Simulation summary

* TiTaC2 in R-3m, rhombohedral, (11-20) face, 4.6 Å film: PBE electronic density of states near the Fermi level (within about 0.2 eV) 0.537 states/eV per atom
* titanium aluminide (TiAl) in P-6m2, hexagonal, (11-20) face, 7.1 Å film: PBE electronic density of states near the Fermi level (within about 0.2 eV) 0.887 states/eV per atom